When GeSi3C3Sn [Cm] is calculated with GGA-PBEsol, the K0 is 150 GPa.
When AcAgOSe [P4/nmm] (+1% biaxial strain in the (110) plane) is calculated with GGA-PBEsol, the volume is 20.6 Å3/atom.